Computed values

Compound; Space group; System; Method; Remark; Result
Si(110), with one F on each top Si atom; -; "etch step F2(g) → F (on the site's own Si and its neighbour Si) + F (on the site's own Si), with the surface's Si-Si parted (the first reaction of F2 near the Si-Si back bond of (*Si)(*SiF)SiF2; once the site has reacted with 1 F2), 1.25 nm² cell"; transition-state theory on HSE06-D3(BJ)//r2SCAN+rVV10 with a ωB97M-V cluster correction; "r2SCAN+rVV10 missed its lab check on barriers; another bond may react more easily"; "log10(r/s⁻¹) for barrier crossing per vacant site from the gas at 1 Torr and 25 °C 1.0; log10(r/s⁻¹) for barrier crossing per vacant site from the gas at 1 Torr and 250 °C 2.0; log10(r/s⁻¹) for barrier crossing per vacant site from the gas at 1 Torr and 600 °C 2.8; log base 10 of the per-second reaction rate constant of the adsorbed species at 25 °C 8.7"
4H-carborundum; P63mc, hexagonal; defect pair of an O interstitial defect and Si-site Be, 4H polytype, charge 0, on the Si site with 4 C at 1.89 to 1.90 Å, atom: O with 1 Be at 1.50 Å and 2 C at 1.58 Å, part of the defect; r²SCAN; -; ground-state Bader charge of O -1.15 e
bilayer of H-WSTe (S-W-Te from the bottom) on H-WSTe (Te-W-S from the bottom) in AbA BcB stacking; -; stacking written from the bottom layer up, anion sites capitalized; r2SCAN+rVV10; not checked against measurements; "interlayer separation measured between the facing planes of atoms 3.031 Å; electrostatic potential of the top vacuum region relative to the bottom one -76.9 mV; interlayer shear mode of rigid layers 14.9 cm⁻¹; rigid-layer LBM frequency 26.2 cm⁻¹; energy difference between the two topmost valence bands at K 78 meV; difference in mean electrostatic potential at the atomic sites (upper layer minus lower) -76.5 mV"
beta-Ga2O3; C2/m; Li on Ga's site next to a vacancy of O, on the O site with 3 Ga neighbours at a mean 1.91 Å and the Ga site with 6 O neighbours at a mean 2.00 Å, net spin 1 μB at charge -1 and 0 μB at charge -2, in a metastable form at charge -2; r²SCAN; "one charge is never the lowest (negative U); such barriers missed their lab check, and real ones can be far lower"; "classical activation energy for electron capture at charge -1, from the CC diagram 0.21 eV; Marcus barrier for electron capture in charge state -1 0.18 eV"
baddeleyite (zirconium(IV) oxide); -; Zr-site Hg, charge -1, spin 1/2, about C1 symmetry, nucleus: Hg with 6 O at 2.12 to 2.43 Å, part of the defect, 2.2 Å from the atom with the most spin; HSE; "this charge is never the stable one; the isotropic part lacks core polarization"; "¹⁹⁹Hg hyperfine tensor eigenvalue of smallest absolute value -1685 MHz; ¹⁹⁹Hg principal hyperfine constant A2 (middle in magnitude) -1753 MHz; principal ¹⁹⁹Hg hyperfine coupling largest in magnitude -2065 MHz"
a-In-Zn-O (cation ratio In:Zn = 1:1); -; O atom (neighbours In at 2.08 Å (which has 5 O), In at 2.12 Å (6 O), In at 2.12 Å (6 O)), defect-free quenched configuration #5, spectral broadening 1 eV, measured ZnO peak used as the energy calibration standard; r2SCAN with half a core hole; "such values missed their lab check; a learned potential made the glass"; "O K-edge absorption onset at a cross section of 0.25 Mb 531.03 eV; centre of gravity of the oxygen K-edge X-ray absorption spectrum over 528–548 eV 537.96 eV; O K-edge XAS peak position (1st of 2 peaks) 533.3 eV; O K-edge photoabsorption peak location (no. 2 of 2) 537.0 eV"
amorphous form of In2O3; -; "O atom (bonded to 3 In; 3.30 Å from the defect) at an O vacancy holding one H (charge +1; as H on metal; the missing O was bonded to 4 In; nearest metals In at 2.3 Å, In at 2.4 Å, In at 2.5 Å, In at 2.6 Å and In at 3.5 Å)"; r²SCAN; "not checked against measurements; a learned potential made the glass; without the cell's charged background, about 0.2 eV higher per unit of positive charge; with the core hole its sign may differ"; "O 1s BE shift (initial state only) vs. mean O BE of the defect-free film -0.21 eV; ΔEB(O 1s, initial state) with respect to the same site in the defect-free cell 0.39 eV"
CuCl(110) surface; -; ligand transfer Cl* + Si(CH3)3(NMe2) → NMe2* + SiCl(CH3)3, which hands NMe2 to a top Cu atom (originally bonded to 3 Cl), A = 1.60 nm² per surface cell; ωB97M-V//r2SCAN+rVV10; "not checked against measurements; the whole slab distorted, so it may not be the real surface"; ΔE_rxn (separated reactants → separated products, lowest-energy surface configuration found) 0.43 eV
a free-standing (0001) film of 6 cation layers cut from wurtzite (P63mc) ZnO; -; 2×2 cell, with 1 × (NH2⁻ added on the positive face and H⁺ added on the negative face) per 36 Å² cell; r2SCAN+rVV10; "not checked against measurements; unsure, as the film's gap is nearly or fully closed in r2SCAN+rVV10; rough"; ΔE(S→T) 2.0 eV
polar o-phase (Pca21) Hf0.5Zr0.5O2 (001) film with 6 layers of metal ions and vacuum on both sides; -; polar axis c, Hf and Zr in alternate planes, 1×2 cell, with 2 × (OH⁻ added on the positive face and H⁺ added on the negative face), doped with 1 N for O and 1 F for O per 53 Å² cell, dopants in the middle layers; r2SCAN on r2SCAN+rVV10 geometries; not checked against measurements; E_sol, N from HF and NH3, H2O given off 1.759 eV per N
CrSi2; P6222; cleavage on the (0001) plane, C40 structure, cut between atomic planes 2.10 Å apart, with Cr and Si outermost on both sides; r²SCAN; not checked against measurements; "work of cleavage into two relaxed (1×1) surfaces 3.59 J/m2; sum of the unrelaxed surface energies of the two cleavage faces (γ1 + γ2) 3.79 J/m2; maximum traction under rigid separation 37.4 GPa; separation δ at maximum traction 0.45 Å; unrelaxed cleavage energy per broken bond 0.65 eV"
hydroxylated α-cristobalite SiO2(101) (single silanols, 4.9 OH/nm²); -; "Si atom (in C6H18Cl2GeSbSi2; bonded to 3 C and Sb; one of 2 alike) of the adsorbed product of the step O-GeCl3* + Sb(SiMe3)3 → O-GeCl2(Sb(SiMe3)2)* + SiMe3Cl (earlier: GeCl4 binds at O-H and loses Cl as HCl), surface concentration Γ = 0.61 nm⁻²"; r2SCAN ΔSCF on r2SCAN+rVV10 geometries; "not checked against measurements; the product may have lower forms; less sure, as electrons probably drifted into a level that the hole pulls down"; "core-level Si 2p3/2 binding-energy shift (relative to Si bonded to 3 C and Sb in gaseous Sb(SiMe3)3) 0.31 eV; final-state (screening) part of the Si 2p3/2 shift (relative to Si bonded to 3 C and Sb in gaseous Sb(SiMe3)3) -0.51 eV"
a-In-Zn-O (cation ratio In:Zn = 1:2); -; "Zn atom (bonded to 4 O; 2.88 Å from the defect) at interstitial H (charge -1; as H on metal; nearest metals Zn at 1.6 Å, In at 1.8 Å, Zn at 2.4 Å, Zn at 2.9 Å and Zn at 3.1 Å)"; r²SCAN; "not checked against measurements; a learned potential made the glass; usually not the lowest form at this charge; without the cell's charged background, about 0.2 eV higher per unit of positive charge; with the core hole its sign may differ"; "Zn 1s BE shift (initial state only) vs. mean Zn BE of the defect-free film 0.08 eV; ΔEB(Zn 1s, initial state) with respect to the same site in the defect-free cell -0.07 eV"
atomic H on the (0001) facet of Ru precovered with 1.9 N,N′-dimethylacetamidinate ligands per square nanometre; -; 1.59 nm² cell, Me-amd: N,N'-dimethylacetamidinate; r2SCAN+rVV10//rev-vdW-DF2; "the same calculation in rev-vdW-DF2 missed its lab check on clean surfaces; the clean surface's cell may differ in width"; coverage-induced change in adsorption energy from the clean surface (positive if weaker) 0.17 eV
diamond (carbon); -; substitutional Ni dopant, defect charge +1, spin magnetic moment 1 μB; HSE06 (partly with r2SCAN force constants) + T-matrix; "not checked against measurements; leaves out scattering by the defect's spin or reorientation; rough, as its spin state depends on the k-points; rough, as a distortion around the defect is nearly unstable"; lowest resonant phonon-scattering frequency, sharp or broad, from the scattering phase shifts 2.4 THz
amorphous oxide with a metal composition of In:Ga:Zn = 4:2:3; -; "Ga atom (bonded to 4 O; 2.54 Å from the defect) at an O vacancy (charge +2; the missing O was bonded to 2 In, 1 Ga and 1 Zn; nearest metals In at 2.1 Å, Zn at 2.3 Å, Ga at 2.5 Å, In at 2.7 Å and In at 3.4 Å)"; r²SCAN; "not checked against measurements; a learned potential made the glass; without the cell's charged background, about 0.2 eV higher per unit of positive charge; with the core hole its sign may differ"; "Ga 1s BE shift (initial state only) vs. mean Ga BE of the defect-free film 0.29 eV; ΔEB(Ga 1s, initial state) with respect to the same site in the defect-free cell 0.29 eV"
SnO2 (P42/mnm) with Se on 3.12% of the O sites (1.7×10²¹ cm⁻³); -; periodic array of neutral dopants, at the undoped r2SCAN lattice, site symmetry m, no spin-orbit coupling; HSE06 on r2SCAN geometries; "not checked against measurements; another form is close in energy, and other methods may prefer it"; "theoretical mean energy of the second-lowest Se p level in the gap (above the valence band edge) 1.07 eV; theoretical bottom of the second-lowest Se p level in the gap (above the valence band edge) 1.03 eV; theoretical top of the second-lowest Se p level in the gap (above the valence band edge) 1.10 eV; filling of the second-lowest Se p level in the gap 100 %; share on Se of the second-lowest Se p level in the gap 49 %"
monoclinic diarsenic triselenide; -; As-site Be, site 4e (3 × Se, mean bond length 2.42 Å); DD-RSH-CAM; -; "nearest-neighbour Be–Se distance, charge state +1 2.15 Å; displacement of Be from the lattice site in charge state +1 1.42 Å; nearest-neighbour Be–Se distance, charge state -1 2.13 Å; displacement of Be from the lattice site in charge state -1 1.02 Å"
amorphous oxide with a metal composition of In:Ga:Zn = 1:3:2; -; "Zn atom (bonded to 4 O; 2.82 Å from the defect) at interstitial H (charge -1; as a hydroxyl; nearest metals Ga at 2.3 Å, Zn at 2.4 Å, Zn at 2.7 Å, In at 2.8 Å and Ga at 2.8 Å)"; r²SCAN; "such values missed their lab check; a learned potential made the glass; metals trap two of the electrons, and in HSE06 such forms are almost never as stable as charge +1; includes a lasting rearrangement of the glass"; "⁶⁷Zn quadrupolar coupling constant C_Q -20.8 MHz; asymmetry ηQ of the quadrupole coupling tensor 0.63"
gaseous S(NMe2)2; -; name: bis(dimethylamido)sulfur; B2GP-PLYP-D3(BJ)//ωB97X-D3(BJ); not checked against measurements; "IE_v 8.08 eV; adiabatic IE 7.17 eV"
gaseous CF2Cl; -; name: chlorodifluoromethyl radical; G0W0@ωB97X-D3(BJ)//ωB97X-D3(BJ); not checked against measurements; "binding energy of the occupied level numbered 1 from the HOMO, degenerate sets counted once 10.2 eV; binding energy of the occupied level numbered 2 from the HOMO, degenerate sets counted once 13.1 eV; binding energy of the occupied level numbered 3 from the HOMO, degenerate sets counted once 13.6 eV; binding energy of the occupied level numbered 4 from the HOMO, degenerate sets counted once 15.7 eV; binding energy of the occupied level numbered 5 from the HOMO, degenerate sets counted once 16.1 eV; binding energy of the occupied level numbered 6 from the HOMO, degenerate sets counted once 16.3 eV"
m-hafnium(IV) oxide; -; defect pair of Hf-site Mg and O-site C, charge -1, spin 1/2, on the O site with 3 Hf at a mean 2.08 Å, about C1 symmetry, nucleus: Hf with 6 O at 1.98 to 2.32 Å and 1 C at 2.47 Å, 2.47 Å from the atom with the most spin; HSE; this charge is never the stable one; "Voronoi spin population of the atom 0.056 electrons; integrated s spin density inside the atomic PAW sphere 0.002 electrons; PAW-sphere p spin population of the atom 0.002 electrons; d-projected spin magnetization within the atom's PAW sphere 0.046 electrons"
amorphous In-Ga oxide (In:Ga = 3:1); -; O atom (bonded to 3 In at 2.04 to 2.15 Å) (the lower in coupling of 2 such), defect-free, quenched sample 6; LAK on r2SCAN geometries; "such values missed their lab check; a learned potential made the glass; the sign means little, as η is near 1"; ¹⁷O quadrupolar coupling constant C_Q -4.43 MHz
a-Ga-Zn-O (cation ratio Ga:Zn = 5:1); -; "Ga atom (bonded to 4 O; 3.67 Å from the defect) at interstitial H (charge +1; as a hydroxyl; nearest metals Ga at 2.4 Å, Zn at 2.5 Å, Zn at 2.5 Å, Ga at 2.6 Å and Ga at 2.8 Å)"; r²SCAN; "not checked against measurements; a learned potential made the glass; without the cell's charged background, about 0.2 eV higher per unit of positive charge; with the core hole its sign may differ"; "Ga 1s BE shift (initial state only) vs. mean Ga BE of the defect-free film 0.34 eV; ΔEB(Ga 1s, initial state) with respect to the same site in the defect-free cell 0.09 eV"
α-Al2O3(0001) hydroxylated to 5.1 terminal OH/nm² and 5.1 bridging OH/nm²; -; reaction O-H* + ZrCl4 → O-ZrCl3* + HCl (first ligand exchange), lateral cell size 1.37 nm²; r2SCAN+rVV10; -; length of the newly formed Zr–O bond in the product 1.89 Å
amorphous oxide with a metal composition of In:Ga:Zn = 4:1:1; -; "Zn atom (neighbours O at 1.93, 1.93, 1.97 and 1.99 Å; nearest metal Ga at 3.15 Å), quenched sample no. 7, free of defects"; HSE06 ΔSCF on r2SCAN geometries; "not checked against measurements; a learned potential made the glass"; XPS chemical shift ΔEb of the Zn 2p level relative to its mean in the defect-free film -0.32 eV
H-Ge(111) surface with each top Ge atom singly terminated; -; etch step Br2(g) → Br (on a further Ge) + Br (on the site's own Ge), with the surface's Ge-Ge and Ge-Ge (the named bond) parted, and Ge-H formed (the first reaction of Br2 near the Ge-Ge back bond of (*Ge)3GeH), 1.25 nm² slab model; r2SCAN+rVV10; "this method missed its lab check on barriers; a lower path may exist; another bond may react more easily"; "E_act (adsorbed reactants → TS) 0.71 eV; energy of the transition state with respect to the infinitely separated reactants 0.30 eV; ΔE‡_rev 0.81 eV; overall activation energy (maximum energy increase from any state to any subsequent state) 0.71 eV"
amorphous Al2O3 capped with amorphous ZrO2; -; "Zr atom (bonded to 6 O at 2.04 to 2.35 Å; 2.3 Å from the defect's centre; 4.2 Å into the amorphous ZrO2 from the interface) at an O vacancy (charge 0; 5.6 Å into the amorphous ZrO2 from the interface) in a stack"; r2SCAN ΔSCF on HSE06 geometries; "atoms' shifts narrowly missed their lab check; one small model of the interface"; change in the same atom's Zr 3d binding energy on introducing the defect -1.45 eV
decomposition of AlH(CH3)2* to AlH(CH3)* + CH3* on the (110) face of IrAl terminated by both aluminum and iridium and carrying 3.9 Al adatoms per square nanometer; -; lateral cell area: 1.02 nm²; rev-vdW-DF2; "this method puts whole depositions too far uphill; it may split as it lands; an adsorbed state may be short-lived"; ΔE_rxn (species adsorbed separately) -1.20 eV
an extra In atom in amorphous Ta50C25N25; -; relaxed from the largest voids, mean over sites; RPBE on r2SCAN geometries; "not checked against measurements; a learned potential made the glass"; incorporation energy with respect to bulk In 2.56 eV
InAs (F-43m) with Zr replacing 3.12% of the In atoms (5.6×10²⁰ cm⁻³); -; periodic array of neutral dopants, at the undoped r2SCAN+rVV10 lattice, site symmetry 222, no spin-orbit coupling; LAK on r2SCAN geometries; "not checked against measurements; another form is close in energy, and other methods may prefer it; dopant states pin the Fermi level, so the carrier count is an estimate"; "centroid of the lowest majority-spin Zr d-derived conduction-band level above the VBM 1.07 eV; Ed,min − EV for the lowest majority-spin Zr d level in the conduction band 1.02 eV; upper band edge of the lowest majority-channel Zr d state in the conduction band relative to the VBM 1.12 eV; filling fraction of the lowest majority-spin Zr d level resonant with the conduction band 92 %; zirconium share of the lowest majority-spin Zr d band in the conduction band 69 %"
1L SnSiSeTe (SnS-type, top Si/Se, bottom Sn/Te); -; undistorted form, cell fixed to the polar phase; GGA-PBEsol; "not checked against measurements; the gap closes away from the polar form, so it's sensitive to the k-mesh"; total-energy difference E − E(polar) 353.72 meV per 4-atom cell